DFT-HSE06 predicts that palladium substituting for antimony (PdSb) in antimonselite (Sb2Se3) (on the 4c site with 5 Se neighbours at a mean 2.84 Å) has a d_min(Pd–Se), q = -3 of 2.42 Å and a Pd dopant offset from the lattice site at q = -3 of 1.40 Å.
r2SCAN+rVV10 predicts that palladium substituting for cadmium (PdCd) in wurtzite CdSe in P63mc has a d_min(Pd–Se), q = 0 of 2.51 Å, a Pd dopant offset from the lattice site at q = 0 of 0.11 Å, a d_min(Pd–Se), q = -1 of 2.49 Å and a Pd dopant offset from the lattice site at q = -1 of 0.30 Å.